First-principles data

| Crystal | Symmetry | Method | Result | experimental value |
|---|---|---|---|---|
| Cr3BiS6 | C2/m | r²SCAN+rVV10 | density-of-states mass of the electrons 1.34 mₑ; electron mass in the lightest direction 0.12 mₑ; electron mass in the heaviest direction 5.06 mₑ; electrons' distance to the next band at their edge 0.39 eV; density-of-states mass of the holes 0.96 mₑ; hole mass in the lightest direction 0.32 mₑ | - |
| inverse spinel zinc orthostannate | Imma | r²SCAN | density-of-states mass of the electrons 0.25 mₑ; electron mass in the lightest direction 0.25 mₑ; electron mass in the heaviest direction 0.25 mₑ; electrons' distance to the next band at their edge 3.39 eV; density-of-states mass of the holes 6.26 mₑ; hole mass in the lightest direction 0.79 mₑ | Zn2SnO4 (Fd-3m): electron mass 0.23 m_e |
| BiMgNa | P63mc | r²SCAN+rVV10, at 0 K, by one route | spontaneous polarisation 21.3 μC/cm² | - |
| hexagonal lanthanum chloride | - | an optimally tuned hybrid (PBE-based) | tuned share of exact exchange at short range 42.5 %; spread of the Wannier function that it's tuned on 1.56 Å² | - |